Computed values

a single Ga adatom on Al(100) by transition-state theory on r2SCAN+rVV10 (remark: this method missed its lab check on barriers; the prefactor is assumed, and may be tenfold off) => exchange frequency per pathway with a surface atom at 25 °C 2.6e+06 s⁻¹, exchange frequency per pathway with a surface atom at 100 °C 4.6e+07 s⁻¹, exchange frequency per pathway with a surface atom at 250 °C 1.2e+09 s⁻¹, exchange frequency per pathway with a surface atom at 400 °C 7.4e+09 s⁻¹
single W adatom on a single pseudomorphic layer of Zn on Cu(111) by transition-state theory on PBEsol (remark: not checked against measurements; the adatom is only metastable, as it can enter the surface; the adatom is metastable, as it's lower once it enters or rearranges the surface; functionals disagree on its spin; the added element's arrangement is assumed; the prefactor is assumed, and may be tenfold off) => exchange frequency per pathway with a surface atom at 25 °C 2.6e-05 s⁻¹, exchange frequency per pathway with a surface atom at 100 °C 0.10 s⁻¹, exchange frequency per pathway with a surface atom at 250 °C 1400 s⁻¹, exchange frequency per pathway with a surface atom at 400 °C 280000 s⁻¹